| Compound | Symmetry | Case | Method | Remark | Surface energy [J/m2] |
|---|---|---|---|---|---|
| SmThN₂ | R3̄m | (101̄4) face | r2SCAN+rVV10 | - | 1.3 |
| Ca₄HfN₄ | P1̄ | (011) face | r²SCAN | - | 1.2 |
| ordered Cd₀.₂Zn₀.₈O | Cmc2₁ | (100) face | r²SCAN | - | 1.1 |
| lanthanum ditelluride | Pma2 | (211) face | r2SCAN+rVV10 | - | 0.6 |
| AgZnInTe₃ | C222₁ | (110) face | r2SCAN+rVV10 | - | 0.5 |
| Cs₄HfO₄ | P2₁/c | (001) face | r²SCAN | - | 0.2 |
| tetradymite-type Hf₂PTe₂ | R3̄m | (0001) face | r2SCAN+rVV10 | - | 0.2 |
| ordered Hg₀.₅Zn₀.₅Te₀.₅Se₀.₅ | R3m | (011̄8) face | r2SCAN+rVV10 | - | 0.4 |
| ordered ZnGeAs₀.₅P₁.₅ | C2 | (001) face | r²SCAN | - | 0.9 |
| Mg₈Au₆Al | R3̄ | (21̄1̄6) face | r²SCAN | - | 1.0 |
| Ba₃AsP₂ | P6̄2m | (101̄1) face | r2SCAN+rVV10 | may be polar | 0.7 |
| pekovite (SrSi₂B₂O₈) | - | (001) face | r²SCAN | - | 0.9 |